Simulation summary

Within PBE0-D3(BJ)/SMD//B3LYP-D4, the SiON wet-etch step in which HF and H$_{3}$O⁺ jointly cleave the Si-O bond of the model cluster Si(NHSiH$_{3}$)(OSiH$_{3}$)(OH)-OSiH$_{3}$ in water (reactants plus 3 explicit H2O, preformed etchant complex conc. 1 M, associative mechanism) (remark: this method missed its lab check; the change with temperature is unreliable) is found to have a log₁₀(k$_{TST}$/s⁻¹) per bond (80 °C, [preassociated etchant] = 1 M) of 5.3.
Within PBE0-D3(BJ)/SMD//B3LYP-D4, the wet-etch step in which aqueous H$_{2}$F$_{3}$⁻ breaks the Ge-Si bond of the SiGe cluster model GeH$_{2}$(SiH$_{3}$)-SiH$_{3}$ (microsolvated by 3 additional H2O, c(etchant) = 1 mol/L, direct path without an adduct) (remark: this method missed its lab check; the change with temperature is unreliable; ωB97M-V's barriers for Ge and SiGe are far above those from measured etch rates) is found to have a per-bond log10 TST rate (rate in s⁻¹) for 1 M etchant at T = 80 °C of -14.1.
Within LC-ωPBE-D3(BJ)/SMD//B3LYP-D4, the aqueous cleavage of the In-O bond of InF2(H2O)-OIn(OH)2(H2O) (a cluster model of In2O3) by HF (3 further explicit waters, etchant at 1 mol/L, a path on which the metal first binds the new group) (remark: this method missed its lab check; the change with temperature is unreliable; the metal has fewer neighbors than in many solids, so may react far more easily than its film; the metal may hold too few waters; ωB97M-V's barriers on metals are below measured ones; forms with a further bridge, which can be much lower, were left out) is found to have a per-bond log10 TST rate (rate in s⁻¹) for 1 M etchant at T = 80 °C of 5.5.
H$_{3}$O⁺-mediated Si–N bond hydrolysis in Si(CH$_{3}$)(NH$_{2}$)$_{2}$–NHSiH$_{3}$ (SiCN cluster model) in aqueous solution (with 3 extra explicit water molecules and 1 M etchant, via an associative route) was studied in LC-ωPBE-D3(BJ)/SMD//B3LYP-D4 (remark: this method missed its lab check; the change with temperature is unreliable; probably overstates the barrier, as another protonated group would leave first; ωB97M-V's Si-N barriers are far below those from measured etch rates), where its per-bond log10 TST rate (rate in s⁻¹) for 1 M etchant at T = 80 °C equals 2.3 and its per-bond log10 TST rate (rate in s⁻¹) for 1 M etchant at T = 160 °C equals 4.1.
HF-mediated Si–N bond scission in the SiCN model cluster Si(CH$_{3}$)(OH)$_{2}$-NHSiH$_{3}$ in water (with 3 extra explicit water molecules and 1 M etchant, via an associative route) was studied in PBE0-D3(BJ)/SMD//B3LYP-D4 (remark: this method missed its lab check; the change with temperature is unreliable; ωB97M-V's Si-N barriers are far below those from measured etch rates), where its per-bond log10 TST rate (rate in s⁻¹) for 1 M etchant at T = 80 °C equals 3.6.
Within LC-ωPBE-D3(BJ)/SMD//B3LYP-D4, the aqueous cleavage of the Zr-N bond of ZrF3-NHZr(OH)3 (a cluster model of the oxidised surface of a nitride of Zr) by HF2⁻ (3 further explicit waters, etchant at 1 mol/L, a path on which the metal first binds the new group) (remark: this method missed its lab check; the change with temperature is unreliable; another path, with a much lower barrier, may be taken instead; the metal has fewer neighbors than in many solids, so may react far more easily than its film; the metal may hold too few waters; ωB97M-V's barriers on metals are below measured ones; forms with a further bridge, which can be much lower, were left out) is found to have a per-bond log10 TST rate (rate in s⁻¹) for 1 M etchant at T = 80 °C of 0.4.
Si-H bond cleavage in Si(SiH$_{3}$)$_{3}$-H (Si cluster model) by aqueous F⁻ (microsolvated by 3 additional H2O, c(etchant) = 1 mol/L, direct path without an adduct) was studied in PBE0-D3(BJ)/SMD//B3LYP-D4 (remark: this method missed its lab check; the change with temperature is unreliable), where its per-bond log10 TST rate (rate in s⁻¹) for 1 M etchant at T = 80 °C equals -8.1.
the aqueous cleavage of the Si-N bond of SiF3-N(SiH3)2 (a cluster model of silicon nitride) by OH⁻ (3 further explicit waters, etchant at 1 mol/L, associative path) was studied in LC-ωPBE-D3(BJ)/SMD//B3LYP-D4 (remark: this method missed its lab check; the change with temperature is unreliable; ωB97M-V's Si-N barriers are far below those from measured etch rates), where its per-bond log10 TST rate (rate in s⁻¹) for 1 M etchant at T = 80 °C equals 0.9.
Within LC-ωPBE-D3(BJ)/SMD//B3LYP-D4, the aqueous cleavage of the Si-Si bond of SiF-Si across the dimer of a nine-atom cage cut from Si(100) and capped with H (a cluster model of silicon) by HF (with 3 extra explicit water molecules and 1 M etchant, via an associative route) (remark: this method missed its lab check; the change with temperature is unreliable) is found to have a per-bond log10 TST rate (rate in s⁻¹) for 1 M etchant at T = 80 °C of -1.6.
HBr-mediated W–O bond scission in the WO$_{3}$ model cluster WO$_{2}$(OH)-OWO$_{2}$OH in water (microsolvated by 3 additional H2O, c(preassociated etchant) = 1 mol/L, entering ligand first adds to the metal center) was studied in LC-ωPBE-D3(BJ)/SMD//B3LYP-D4 (remark: this method missed its lab check; the change with temperature is unreliable; the metal has fewer neighbors than in many solids, so may react far more easily than its film; the metal may hold too few waters; ωB97M-V's barriers on metals are below measured ones; forms with a further bridge, which can be much lower, were left out), where its log₁₀(k$_{TST}$/s⁻¹) per bond (80 °C, [preassociated etchant] = 1 M) equals 5.8.
Within r²SCAN-D4/SMD//B3LYP-D4, the cleavage of the Ge–H bond in the germanium cluster model Ge(GeH$_{3}$)F$_{2}$–H by HF in aqueous solution (with 3 extra explicit water molecules and 1 M etchant, via an associative route) (remark: this method missed its lab check; the change with temperature is unreliable; ωB97M-V's barriers for Ge and SiGe are far above those from measured etch rates) is found to have a per-bond log10 TST rate (rate in s⁻¹) for 1 M etchant at T = 80 °C of -1.9.
Within r²SCAN-D4/SMD//B3LYP-D4, the cleavage of the Si–N bond of the silicon nitride cluster model Si(NHSiH$_{3}$)(OH)$_{2}$-NHSiH$_{3}$ by HF in aqueous solution (with 3 extra explicit water molecules and 1 M etchant, via an associative route) (remark: this method missed its lab check; the change with temperature is unreliable; another path, with a much lower barrier, may be taken instead; ωB97M-V's Si-N barriers are far below those from measured etch rates) is found to have a per-bond log10 TST rate (rate in s⁻¹) for 1 M etchant at T = 80 °C of 4.1.
the aqueous cleavage of the Si-As bond of Si(OH)3-AsH2 (a cluster model of arsenic-doped silicon) by F⁻ (with 3 extra explicit water molecules and 1 M etchant, via an associative route) was studied in PBE0-D3(BJ)/SMD//B3LYP-D4 (remark: this method missed its lab check; the change with temperature is unreliable), where its per-bond log10 TST rate (rate in s⁻¹) for 1 M etchant at T = 80 °C equals 4.3.
the aqueous cleavage of the Ge-O bond of GeH2(GeH3)-OH (a cluster model of germanium) by H2O2 (keeping its O-O bond) (with 3 extra explicit water molecules and 1 M etchant, via an associative route) was studied in r²SCAN-D4/SMD//B3LYP-D4 (remark: this method missed its lab check; the change with temperature is unreliable), where its per-bond log10 TST rate (rate in s⁻¹) for 1 M etchant at T = 80 °C equals -0.4.
the aqueous cleavage of the Si-N bond of Si(NHSiH3)F2-NHSiH3 (a cluster model of silicon nitride) by HF (3 further explicit waters, etchant at 1 mol/L, associative path) was studied in PBE0-D3(BJ)/SMD//B3LYP-D4 (remark: this method missed its lab check; the change with temperature is unreliable; ωB97M-V's Si-N barriers are far below those from measured etch rates), where its per-bond log10 TST rate (rate in s⁻¹) for 1 M etchant at T = 80 °C equals 5.0.
Within PBE0-D3(BJ)/SMD//B3LYP-D4, the aqueous Ge(OH)$_{3}$-F + H2O reaction (Ge-F cleavage) (associative pathway in pure water, 3 extra explicit H2O) (remark: this method missed its lab check; the change with temperature is unreliable) is found to have a per-bond log10 TST rate (rate in s⁻¹) in water alone at T = 80 °C of 6.0 and a per-bond log10 TST rate (rate in s⁻¹) in water alone at T = 160 °C of 5.7.
HCl-mediated Ge–O bond scission in the GeO$_{2}$ model cluster Ge(OH)$_{3}$-OGe(OH)$_{3}$ in water (reactants plus 3 explicit H2O, preformed etchant complex conc. 1 M, associative mechanism) was studied in PBE0-D3(BJ)/SMD//B3LYP-D4 (remark: this method missed its lab check; the change with temperature is unreliable), where its log₁₀(k$_{TST}$/s⁻¹) per bond (80 °C, [preassociated etchant] = 1 M) equals 7.3.
HF-mediated Si–Ge bond scission in the SiGe model cluster SiHF$_{2}$-GeH$_{3}$ in water (with 3 extra explicit water molecules and 1 M etchant, via an associative route) was studied in PBE0-D3(BJ)/SMD//B3LYP-D4 (remark: this method missed its lab check; the change with temperature is unreliable; ωB97M-V's barriers for Ge and SiGe are far above those from measured etch rates), where its per-bond log10 TST rate (rate in s⁻¹) for 1 M etchant at T = 80 °C equals 1.7.
the aqueous cleavage of the Si-N bond of Si(OH)2-NH in the ring Si(OH)2NH(SiH2NH)3 (a cluster model of silicon nitride) by HF2⁻ (3 further explicit waters, etchant at 1 mol/L, associative path) was studied in ωB97M-V/C-PCM//B3LYP-D4 (remark: this method missed its lab check; the change with temperature is unreliable; ωB97M-V's Si-N barriers are far below those from measured etch rates), where its per-bond log10 TST rate (rate in s⁻¹) for 1 M etchant at T = 80 °C equals 4.0.
the aqueous cleavage of the Si-O bond of Si(OH)2-O in the ring Si(OH)2O(SiH2O)3 (a cluster model of SiO2) by HF2⁻ (with 3 extra explicit water molecules and 1 M etchant, via an associative route) was studied in r²SCAN-D4/SMD//B3LYP-D4 (remark: this method missed its lab check; the change with temperature is unreliable), where its per-bond log10 TST rate (rate in s⁻¹) for 1 M etchant at T = 80 °C equals 5.7.
the aqueous cleavage of the Si-O bond of Si(OH)3-OGa(OH)2(H2O) (a cluster model of a silicate of Ga) by HF (3 further explicit waters, etchant at 1 mol/L, associative path) was studied in r²SCAN-D4/SMD//B3LYP-D4 (remark: this method missed its lab check; the change with temperature is unreliable; the metal has fewer neighbors than in many solids, so may react far more easily than its film; the metal may hold too few waters; forms with a further bridge, which can be much lower, were left out), where its per-bond log10 TST rate (rate in s⁻¹) for 1 M etchant at T = 80 °C equals 6.0.
Within r²SCAN-D4/SMD//B3LYP-D4, the aqueous cleavage of the In-N bond of In(OH)F(H2O)-NHIn(OH)2(H2O) (a cluster model of InN) by HF (3 further explicit waters, etchant at 1 mol/L, a path on which the metal first binds the new group) (remark: this method missed its lab check; the change with temperature is unreliable; the metal has fewer neighbors than in many solids, so may react far more easily than its film; the metal may hold too few waters; ωB97M-V's barriers on metals are below measured ones; forms with a further bridge, which can be much lower, were left out) is found to have a per-bond log10 TST rate (rate in s⁻¹) for 1 M etchant at T = 80 °C of 5.1.
the cleavage by aqueous HF$_{2}$⁻ of the Si–O bond in the PSG cluster model Si(OH)$_{3}$-OPO(OH)$_{2}$ (with 3 extra explicit water molecules and 1 M etchant, via an associative route) was studied in LC-ωPBE-D3(BJ)/SMD//B3LYP-D4 (remark: this method missed its lab check; the change with temperature is unreliable), where its per-bond log10 TST rate (rate in s⁻¹) for 1 M etchant at T = 80 °C equals 8.3.
Within r²SCAN-D4/SMD//B3LYP-D4, Ge–H bond cleavage in GeH$_{3}$-H by HF$_{2}$⁻ in aqueous solution (microsolvated by 3 additional H2O, c(etchant) = 1 mol/L, direct path without an adduct) (remark: this method missed its lab check; the change with temperature is unreliable; ωB97M-V's barriers for Ge and SiGe are far above those from measured etch rates) is found to have a per-bond log10 TST rate (rate in s⁻¹) for 1 M etchant at T = 80 °C of -5.3.
Within r²SCAN-D4/SMD//B3LYP-D4, the wet-etch step in which aqueous H$_{2}$F$_{3}$⁻ breaks the Si-O bond of the SiO$_{2}$ cluster model Si(OSiH$_{3}$)F$_{2}$-OSiH$_{3}$ (with 3 extra explicit water molecules and 1 M etchant, via an associative route) (remark: this method missed its lab check; the change with temperature is unreliable) is found to have a per-bond log10 TST rate (rate in s⁻¹) for 1 M etchant at T = 80 °C of 7.4.
Within DLPNO-CCSD(T)/CBS//B3LYP-D4 plus ωB97M-V/SMD solvation, the wet-etch reaction in which liquid water breaks the Si-Si bond of silicon modeled as a Si(SiH$_{3}$)(OH)F-SiH$_{3}$ cluster (associative pathway in pure water, 3 extra explicit H2O) (remark: this method missed its lab check; the change with temperature is unreliable) is found to have a per-bond log10 TST rate (rate in s⁻¹) in water alone at T = 80 °C of -2.6 and a per-bond log10 TST rate (rate in s⁻¹) in water alone at T = 160 °C of -1.3.
Within DLPNO-CCSD(T)/CBS//B3LYP-D4 plus ωB97M-V/SMD solvation, Si–Si bond breaking by F⁻ attack on SiH(SiH$_{3}$)(OH)-SiH$_{3}$ in water (cluster model for Si) (with 3 extra explicit water molecules and 1 M etchant, via an associative route) (remark: this method missed its lab check; the change with temperature is unreliable; rough, as its top isn't a saddle) is found to have a per-bond log10 TST rate (rate in s⁻¹) for 1 M etchant at T = 80 °C of 1.8.
the aqueous cleavage of the Zr-O bond of Zr(OH)2F-OZr(OH)3 (a cluster model of ZrO2) by HF2⁻ (3 further explicit waters, etchant at 1 mol/L, a path on which the metal first binds the new group) was studied in LC-ωPBE-D3(BJ)/SMD//B3LYP-D4 (remark: this method missed its lab check; the change with temperature is unreliable; the metal has fewer neighbors than in many solids, so may react far more easily than its film; the metal may hold too few waters; ωB97M-V's barriers on metals are below measured ones; forms with a further bridge, which can be much lower, were left out), where its per-bond log10 TST rate (rate in s⁻¹) for 1 M etchant at T = 80 °C equals 4.0.
Within ωB97M-V/C-PCM//B3LYP-D4, the aqueous cleavage of the Ge-O bond of GeCl2(OH)-OGeH3 (a cluster model of GeO2) by HF with H3O⁺ (3 further explicit waters, etchant at 1 mol/L, its parts already together, associative path) (remark: this method missed its lab check; the change with temperature is unreliable) is found to have a log₁₀(k$_{TST}$/s⁻¹) per bond (80 °C, [preassociated etchant] = 1 M) of 2.1.
the aqueous cleavage of the Si-N bond of Si(CH3)3-NHSiH3 (a cluster model of SiCN) by H3PO4 (3 further explicit waters, etchant at 1 mol/L, direct path with no adduct) was studied in ωB97M-V/C-PCM//B3LYP-D4 (remark: this method missed its lab check; the change with temperature is unreliable; ωB97M-V's Si-N barriers are far below those from measured etch rates), where its per-bond log10 TST rate (rate in s⁻¹) for 1 M etchant at T = 80 °C equals 2.2 and its per-bond log10 TST rate (rate in s⁻¹) for 1 M etchant at T = 160 °C equals 2.3.
the aqueous cleavage of the Si-O bond of Si(OSiH3)3-OH (a cluster model of SiO2) by HF2⁻ with NH4⁺ (3 further explicit waters, etchant at 1 mol/L, its parts already together, associative path) was studied in LC-ωPBE-D3(BJ)/SMD//B3LYP-D4 (remark: this method missed its lab check; the change with temperature is unreliable), where its log₁₀(k$_{TST}$/s⁻¹) per bond (80 °C, [preassociated etchant] = 1 M) equals 2.8.
Within LC-ωPBE-D3(BJ)/SMD//B3LYP-D4, the aqueous cleavage of the Ti-N bond of Ti(OH)3-NHTi(OH)3 (a cluster model of the oxidised surface of a nitride of Ti) by NH2OH (by its O) (3 added explicit waters, c(etchant) = 1 mol/L, via initial addition of the new group to the metal) (remark: this method missed its lab check; the change with temperature is unreliable; rough, as its top isn't a saddle; the metal has fewer neighbors than in many solids, so may react far more easily than its film; the metal may hold too few waters; ωB97M-V's barriers on metals are below measured ones; forms with a further bridge, which can be much lower, were left out) is found to have a per-bond log10 TST rate (rate in s⁻¹) for 1 M etchant at T = 80 °C of 7.8.